Compound; Space group; Functional; Result
Ra3SrTe4; Pm-3m, #221; DFT-HSE06; calculated VBM–CBM gap 2.54 eV
EuIrGe; Pnma, #62; DFT-PBE; "calculated density 11.50 g/cc; signed distance to the hull of all other phases (positive above) 12 meV/atom; E_coh 5.00 eV per atom; D(E_F) 1.35 per eV per atom"